At the LDA level, the Sc_Nb defect in NbVGe2Sb2 (P4mm) (site fraction 1/4) shows a density of electronic states g(E) within roughly 0.4 eV on either side of the Fermi level of 0.430 states/eV per atom.

According to PBEsol, a (10-10) slab of Ag3Cu (P6_3/mmc) (9.7 Å thick layer) has an electron work function of 4.5 eV.

At the HSEsol level, the (001) surface of ZnSe (P42/mnm) (12.0 Å film) shows an electron affinity (EA) of 3.5 eV. In the lab, ZnSe (F-43m) shows an electron affinity of 4.09 eV (300 K).

According to HSE03, Pd3In (Fmmm) has a density of electronic states g(E) within roughly 0.4 eV on either side of the Fermi level of 0.324 states/eV per atom.

According to mBEEF, BaScSi (P4/nmm) has a density of electronic states g(E) within roughly 0.4 eV on either side of the Fermi level of 0.772 states/eV per atom.

According to optB86b-vdW, a (11-20) slab of Pd2AsTe (P-6m2) (4.0 Å thick layer) (remark: doubtful) has a density of electronic states g(E) within roughly 0.2 eV on either side of the Fermi level of 0.759 states/eV per atom.

At the HSE06 level, a (001) slab of Ti5WRu6 (Immm) (6.5 Å thick layer) (remark: doubtful) shows a density of electronic states g(E) within roughly 0.2 eV on either side of the Fermi level of 0.567 states/eV per atom.

At the HISS level, Nb5Co5RuPt (Imm2) shows a calculated energy band gap of 0.0 eV.

According to r2SCAN, a neutral Zr vacancy (site 2 of 4) in Hf3Zr4CN6 (P1) (28-atom cell) has a mean outward displacement of first-shell atoms from the defect site of 0.101 angstrom and a greatest distance moved by any host atom of 0.144 angstrom.

According to HSE06, Ag2Sb2SeS5 (Cm) (remark: doubtful: it includes the strain energy of another functional's geometry) has an E_mix (ref. AgSbSe3 and AgSbS3, both C2/m) of 5.568 meV/atom.

According to r2SCAN, the neutral v_Ga defect (site 1 of 2) in Y3In3Ga2N8 (Pm) (supercell of 32 atoms) has a mean outward displacement of first-shell atoms from the defect site of 0.300 angstrom and a greatest distance moved by any host atom of 0.382 angstrom.

At the PBEsol+DMFT level, the Fe_Si defect in orthorhombic ZnSiN2 (x_Fe = 12.5%) shows a largest paramagnetic-state d-shell local moment at long times of 3.794 μ_B and a largest unscreened (instantaneous) d-shell local moment of 3.928 μ_B.